DFT results

Tl2InTi15O12Te6 in P4/mmm
functional: r²SCAN
density: 5.89 g cm⁻³
energy relative to competing phases: 68 meV atom⁻¹
E<sub>coh</sub> per atom: 5.49 eV per atom
DOS(E<sub>F</sub>): 0.49 per eV per atom

MgGa2SiN4 in I-42m
functional: r²SCAN
density: 4.70 g cm⁻³
energy relative to competing phases: 29 meV atom⁻¹
E<sub>coh</sub> per atom: 4.88 eV per atom

CaCdTe2 in R-3m
functional: r2SCAN+rVV10
density: 5.65 g cm⁻³
energy relative to competing phases: 107 meV atom⁻¹
E<sub>coh</sub> per atom: 3.24 eV per atom

BaHSi2B2O8F in P1
functional: r²SCAN
density: 3.78 g cm⁻³
energy relative to competing phases: 135 meV atom⁻¹
E<sub>coh</sub> per atom: 6.01 eV per atom

rhombohedral Y<sub>3</sub>Hf<sub>3</sub>TiN<sub>8</sub> in #166
functional: r²SCAN
density: 8.12 g cm⁻³
energy relative to competing phases: 71 meV atom⁻¹
E<sub>coh</sub> per atom: 6.83 eV per atom
DOS(E<sub>F</sub>): 0.12 per eV per atom

VFe3Co4 in Im-3m
functional: r²SCAN
density: 8.13 g cm⁻³
energy relative to competing phases: 69 meV atom⁻¹
E<sub>coh</sub> per atom: 4.83 eV per atom
DOS(E<sub>F</sub>): 0.50 per eV per atom

triclinic SrSc<sub>7</sub>In<sub>7</sub>HfF<sub>48</sub> in #1
functional: r2SCAN0
density: 3.70 g cm⁻³
energy relative to competing phases: 27 meV atom⁻¹

HfAsSe in P4/nmm
functional: r2SCAN+rVV10
density: 9.54 g cm⁻³
energy relative to competing phases: 147 meV atom⁻¹
E<sub>coh</sub> per atom: 5.22 eV per atom
DOS(E<sub>F</sub>): 0.29 per eV per atom

orthorhombic LiAlSi<sub>2</sub>N<sub>4</sub> in #61
functional: r²SCAN
density: 3.10 g cm⁻³
energy relative to competing phases: 101 meV atom⁻¹
E<sub>coh</sub> per atom: 5.51 eV per atom

hexagonal Zr<sub>5</sub>Pb<sub>3</sub>O in #193
functional: r²SCAN
density: 9.84 g cm⁻³
energy relative to competing phases: 39 meV atom⁻¹
E<sub>coh</sub> per atom: 5.32 eV per atom
DOS(E<sub>F</sub>): 0.60 per eV per atom

monoclinic ThSiPO<sub>2</sub>N<sub>3</sub> in #14
functional: r²SCAN
density: 6.17 g cm⁻³
energy relative to competing phases: 1 meV atom⁻¹
E<sub>coh</sub> per atom: 6.35 eV per atom

cubic Nb<sub>15</sub>WC<sub>16</sub> in #229
functional: r²SCAN
density: 8.21 g cm⁻³
energy relative to competing phases: 33 meV atom⁻¹
E<sub>coh</sub> per atom: 7.65 eV per atom
DOS(E<sub>F</sub>): 0.37 per eV per atom

hexagonal Nb<sub>2</sub>Fe<sub>3</sub>Si in #194
functional: r²SCAN
density: 7.89 g cm⁻³
E<sub>coh</sub> per atom: 5.60 eV per atom
DOS(E<sub>F</sub>): 0.937 per eV per atom

Sr2ZnO3 in Pnma
functional: r²SCAN
density: 5.41 g cm⁻³
energy relative to competing phases: 23 meV atom⁻¹
E<sub>coh</sub> per atom: 4.77 eV per atom

cubic HfAuIn in #216
functional: GGA-PBEsol
density: 12.48 g cm⁻³
energy relative to competing phases: -7 meV atom⁻¹

tetragonal KNaCa<sub>2</sub>Re<sub>2</sub>O<sub>10</sub> in #129
functional: r²SCAN
density: 4.04 g cm⁻³
E<sub>coh</sub> per atom: 5.42 eV per atom

monoclinic Nb<sub>10</sub>ZnAl<sub>4</sub> in #10
functional: r²SCAN
density: 7.18 g cm⁻³
energy relative to competing phases: 14 meV atom⁻¹
E<sub>coh</sub> per atom: 5.65 eV per atom
DOS(E<sub>F</sub>): 0.74 per eV per atom

monoclinic Ni<sub>9</sub>IrPt<sub>2</sub> in #12
functional: r²SCAN
density: 13.04 g cm⁻³
energy relative to competing phases: 5 meV atom⁻¹
E<sub>coh</sub> per atom: 5.09 eV per atom
DOS(E<sub>F</sub>): 1.03 per eV per atom

orthorhombic Tl<sub>4</sub>S<sub>3</sub> in #62
functional: r²SCAN
density: 7.32 g cm⁻³
energy relative to competing phases: 18 meV atom⁻¹
E<sub>coh</sub> per atom: 2.82 eV per atom
observed: Tl4S3 (monoclinic, P21/c): density = 7.8 g/cm³

NiPd3Hg2Al3 in Amm2
functional: r²SCAN
density: 10.24 g cm⁻³
energy relative to competing phases: 33 meV atom⁻¹
E<sub>coh</sub> per atom: 3.79 eV per atom
DOS(E<sub>F</sub>): 0.34 per eV per atom

rhombohedral NaYTe<sub>2</sub> in #166
functional: r2SCAN+rVV10
density: 4.89 g cm⁻³
energy relative to competing phases: -110 meV atom⁻¹

CdGaON in Pca21
functional: r²SCAN
density: 6.56 g cm⁻³
energy relative to competing phases: 51 meV atom⁻¹
E<sub>coh</sub> per atom: 3.82 eV per atom

monoclinic LiY<sub>2</sub>SbO<sub>6</sub> in #14
functional: r²SCAN
density: 5.66 g cm⁻³
E<sub>coh</sub> per atom: 5.83 eV per atom

RbTaWO6 in Pnma
functional: r²SCAN
density: 6.15 g cm⁻³
E<sub>coh</sub> per atom: 6.32 eV per atom